[HSE06-D3(BJ)//r2SCAN+rVV10 with a ωB97M-V cluster correction] OH-terminated SiO₂(101) (α-cristobalite, single silanols, 4.9 OH nm⁻²), etch step (*O)2GeF2 + HCl(g) → (*O)GeClF2 + *OH (HCl breaking the Ge-O back bond; once the site has reacted with 1 HF; Ge in place of the reacting Si atom), 1.63 nm² cell (remark: r2SCAN+rVV10 missed its lab check on barriers): energy barrier from the adsorbed reactants to the transition state = 1.15 eV, ΔETS vs. isolated reactants = 0.77 eV, Ea,rev = 1.14 eV
[HSE06-D3(BJ)//r2SCAN+rVV10] clean Si(001)-2×1, reaction SiH2Br2(g) → SiH2Br* + Br* (dissociative adsorption; the two halves go to the two atoms of one dimer) at whichever two nearby dimer atoms give the lowest path (bare Si and bare Si), 2.36 nm² cell (remark: r2SCAN+rVV10 missed its lab check on barriers): activation barrier from the adsorbed state = 0.03 eV, energy of the transition state above the separated reactants = -0.73 eV, Ea,rev = 2.06 eV
[r2SCAN+rVV10] amorphous Si₃N₄ surface with 4.3 NH₂ nm⁻² and 4.3 NH nm⁻², reaction Ru(PhEt)(Et-chd) → Ru(PhEt)* + Et-chd (Ru(PhEt)(Et-chd) = (1-ethyl-1,4-cyclohexadiene)(ethylbenzene)ruthenium), 1.16 nm² cell (remark: this method missed its lab check on barriers; a lower path may exist; an approximate top, which may be no true saddle; crowded by its periodic images; its edge-sharing tetrahedra may be unusually reactive; one patch of a glass that a learned potential made; the slab has a lower form): Ea from the adsorbed state = 2.09 eV
[RPBE//r2SCAN+rVV10] H-passivated Si(001)-(2×1), reaction SiCl2(g) + H* → SiHCl2* (insertion in a surface bond) at a surface Ge atom next to Si, 2.36 nm² cell (remark: not checked against measurements): activation barrier from the adsorbed state = 0.58 eV, energy of the transition state above the separated reactants = 0.78 eV, Ea,rev = 1.98 eV, overall energy barrier (largest rise from any state to a later one) = 0.78 eV